Calculated properties

GGA-PBEsol predicts that LaYO3 (space group P3m1) (3 + 3 superlattice) has a calculated Eg of 3.82 eV. DFT-LDA gives a sheet of YCl (two layers, parallel, Cl over Cl) a calculated Eg of 0.00 eV.